Computed values

Within r2SCANh, monoclinic Pb6STe2Se3 (space group C2/m, no. 12) (remark: doubtful: it includes the strain energy of another functional's geometry) is found to have an excess enthalpy over a mechanical mixture of C2/m Pb6STe5 and C2/m Pb6SSe5 of 4.546 meV atom⁻¹.